First-principles data

With ωB97M-V//ωB97X-D3(BJ), we obtain for gaseous Mo(SiH3O)2I2 a ground-state spin multiplicity of 3.
Calculations on a water molecule taken up intact or as two OH groups by an amorphous oxide of indium, gallium and zinc in the atomic ratio 3:1:1 (at a site beside a void where it rests at charge 0 as a whole molecule, with O bonded to In at 2.33 Å, In at 2.59 Å) with HSE06 (remark: a learned potential made the glass; not checked against measurements, and a related check on crystals missed; one site in one model) yield an energy as two hydroxyls less that as the whole molecule of 0.00 eV.
With rev-vdW-DF2, we obtain for the reaction Ni(CH3N(CH3)CHCH(CH3)O)(dmap)* → Ni(dmap)* + CH3N(CH3)CHCH(CH3)O* on Si-terminated NiSi2(111) (dmap: 1-dimethylamino-2-propoxide) (remark: this method missed its lab check; an earlier saddle may be higher) an activation barrier from the adsorbed reactant of 0.09 eV.
Calculations on an As_Ca center in cubic calcium fluoride with HSE06 (remark: the host's gap may be too narrow) yield a transition level above valence band (+3/+1) of 2.49 eV, a transition level below conduction band (+3/+1) of 6.95 eV, a transition level above valence band (+1/0) of 5.92 eV, a transition level below conduction band (+1/0) of 3.52 eV, a transition level above valence band (0/-1) of 6.31 eV and a transition level below conduction band (0/-1) of 3.14 eV.
With harmonic transition-state theory on rev-vdW-DF2, we obtain for the bond scission of adsorbed SiCl(CH3)2 that gives Si(CH3)2* and Cl* on molybdenum (110) (remark: this method missed its lab check on barriers; no saddle was found on the path; a reactant or product has no intact minimum) a log10 of the backward rate constant in s⁻¹ (300 °C, per site at unit coverages) of 6.2.
Calculations on SiI2 adsorbed on Ni/Si-terminated NiSi(010) (axes b < a < c) with r2SCAN+rVV10//rev-vdW-DF2 (remark: the same calculation in rev-vdW-DF2 missed its lab check on binding energies) yield a harmonic free energy of adsorption at 10 Pa (200 °C) of -2.22 eV, a harmonic free energy of adsorption at 10 Pa (300 °C) of -1.95 eV and a harmonic free energy of adsorption at 10 Pa (400 °C) of -1.68 eV.
With RPBE-D3//r2SCAN+rVV10, we obtain for HfI4 adsorbed on amorphous SiO2 with 4.1 Si-CH3 per nm² (coverage 0.69 per nm², intact) (remark: not checked against measurements; one small patch, and a learned potential made the glass; at best metastable, as a reacted form is lower in r2SCAN+rVV10) an adsorption energy (negative if bound) of -0.62 eV.
Calculations on the Al-terminated θ-CuAl2(110) / 4 atomic planes of bcc W(110) / Al-terminated θ-CuAl2(110) junction (listed from the bottom up, matched at 4:11:4 surface cells, strained by up to 3%, each crystal's close-packed rows turned from the last one's by 14° then 14°) with r2SCAN (remark: this method missed its lab check; an idealized interface; a lower structure may exist) yield a work of adhesion (between the W and the upper CuAl2) of 3.54 J/m².
With PBEsol, we obtain for the band of the scissor of NH2 bonded to Si (3 modes per cell) at the reacting site before the step N-H* + Hf(OMe)4 → N-Hf(OMe)3* + MeOH on β-Si3N4(0001) with 6.0 NH2 and 6.0 NH per nm² (1.5 nm² cell) (remark: not checked against measurements; rough, from few k-points) an infrared intensity (per cell, summed over both in-plane directions) of 27 km/mol.
With r2SCAN, we obtain for a Zn atom (bonded to 4 O; 3.52 Å from the defect) at an O vacancy (charge +2; the missing O was bonded to 2 In, 1 Ga and 1 Zn; nearest metals In at 2.1 Å, Zn at 2.4 Å, Ga at 2.4 Å, In at 2.7 Å and In at 3.5 Å) in amorphous In-Ga-Zn-O (In:Ga:Zn = 2:1:1) (remark: such values missed their lab check; a learned potential made the glass; the structure isn't a minimum in HSE06) a quadrupole coupling C_Q of ⁶⁷Zn of -20.9 MHz and a field-gradient asymmetry η of 0.43.
Calculations on a B_i center in 4H-silicon carbide (P63mc) (4H polytype, charge +2, spin 1/2, about C3v symmetry, nucleus: C with 1 B at 1.67 Å and 4 Si at 1.94 to 2.02 Å, 1.67 Å from the atom with the most spin, mean of 3 alike) with r2SCAN on HSE06 geometries (remark: in a test radical the isotropic part was over 25% off the all-electron value) yield an isotropic ¹³C hyperfine coupling a of 8.46 MHz and an axial ¹³C hyperfine coupling b (A∥ = a + 2b) of 4.38 MHz.
With B2GP-PLYP-D3(BJ)//ωB97X-D3(BJ), we obtain for dissociative electron attachment to gas-phase SnCl2(OH)2 yielding Cl⁻ and SnCl(OH)2 (remark: not checked against measurements) a thermochemical threshold energy at 0 K of 0.09 eV.
With r2SCAN+rVV10, we obtain for 2L MoSe2 (R-type, midpoint of the AbA BcB → AbA CaC path) (under a vertical pressure of 4 GPa, sites lettered from the bottom, anions in capitals) (remark: not checked against measurements) an energy (enthalpy) relative to AbA BcB stacking of 38.86 meV per unit cell and an interlayer spacing between the facing atomic planes of 2.991 Å.
With CCSD(T)//ωB97X-D3(BJ), we obtain for the gas-phase ion-pair formation e⁻ + PH2Et → PHEt⁺ (rearranged) + H⁻ + e⁻ (remark: not checked against measurements) a thermochemical threshold energy at 0 K of 10.70 eV.
Calculations on the gas-phase dissociative ionization e⁻ + FeCpCl(CO)2 → FeCl(CO)2 + Cp⁺ + 2 e⁻ with ωB97M-V//ωB97X-D3(BJ) (remark: not checked against measurements; a ground state's spin is unsure) yield a thermochemical threshold energy at 0 K of 10.94 eV.
Calculations on a vacuum-separated ZrO2 (011) slab containing 8 cation planes and constructed from the non-centrosymmetric orthorhombic structure (space group Pca2_1) (polar axis c, with 2 × (OH⁻ added on the positive face and H⁺ added on the negative face) per 38 Å² cell) with r2SCAN+rVV10 (remark: not checked against measurements) yield a mean bond length in cation layer 1 (counted from the polarization's positive face) of 2.095 Å, a mean bond length in cation layer 2 (counted from the polarization's positive face) of 2.143 Å, a mean bond length in cation layer 3 (counted from the polarization's positive face) of 2.146 Å, a mean bond length in cation layer 4 (counted from the polarization's positive face) of 2.159 Å, a mean bond length in cation layer 5 (counted from the polarization's positive face) of 2.161 Å and a mean bond length in cation layer 6 (counted from the polarization's positive face) of 2.152 Å.